First-principles data

At the r²SCAN level, the N–Al complex (N_O–Al_Zn) in ZnO (charge state 0) shows a q_Bader(Zn) averaged over 2 atoms 3.8 Å from the defect center of 1.27 e and a q_Bader(Zn) averaged over 2 atoms 4.0 Å from the defect center of 1.27 e.
At the r²SCAN level, the vacancy–Mg complex (V_Ga–Mg_Zn) in InGaZnO4 (space group #10) (-3 charge state, Ga and Zn arranged in ordered rows) shows a Q_Zn (Bader, single atom at r = 4.3 Å from the defect centre) of 1.31 e.